Simulation summary

Task: estimate the DFT-PBEsol result for orthorhombic Ag2SiSSe2 in Cmc2_1.
Answer: enthalpy of formation -0.3 eV per atom

Q: What does DFT-PBEsol give for monoclinic ordered In0.4Al0.2Ga0.4P0.8As0.2 in Cm (+2.4% strain applied along the [100] axis)?
A: The electron band mass is 0.08 mₑ.